At the rVV10 level, corundum-type titanium(III) oxide shows a unit-cell parameter a of 5.129 Å and a c of 14.022 Å. In the lab, it shows a = 5.16, c = 13.57 Å.

According to RPBE, gold (Au) has a unit-cell parameter a of 4.199 Å. As measured, it has a = 4.078 Å (fcc).